At the r2SCAN+rVV10//rev-vdW-DF2 level, the bond-breaking step CH₃OH* → CH₃* + OH* on Ru(0001) with a pre-adsorbed PhEt layer of 1.3 nm⁻² (1.59 nm² cell, PhEt: ethylbenzene) (remark: the same calculation in rev-vdW-DF2 missed its lab check on clean surfaces' barriers; only an estimate, as no saddle converged; the clean surface's cell may differ in width) shows a ΔE_a,app (covered − clean), with gas-phase reference states of -0.61 eV.
According to RPBE//rev-vdW-DF2, the Cp loss from adsorbed molybdenocene dihydride, MoH2Cp2* → MoH2(Cp)* + (Cp)*, on O-precovered Mo(110) (6.8 O per nm²) (lateral cell area: 1.75 nm²) (remark: the clean surface was searched harder than the layer) has a ΔE_a,app (covered − clean), with gas-phase reference states of 0.91 eV.